At the PBE+D3(BJ) level, a sheet of InTe in P-6m2 (2 layers) shows a directional harmonic mean hole mass ⟨1/mh*⟩⁻¹ of 1.319 m_e. At the PBEsol level, a sheet of Sn2PtS3Se3 (remark: doubtful) shows a VBM depth below vacuum of 5.7 eV. According to RPBE, a (100) slab of ordered PtGe0.5Si0.5 (film thickness ca. 8 Å, Miller indices {110} in the underlying tetragonal lattice, Sn substitution at the outermost Ge positions) has an electron work function of 4.1 eV. Experiment gives Ni2Si (Pnma) a formation enthalpy of -33.5 kcal/mol (298 K, listed as formation energy). At the PBE level, delta-dinickel silicide (remark: doubtful: it includes the strain energy of another functional's geometry) shows a ΔEf of -0.5 eV per atom.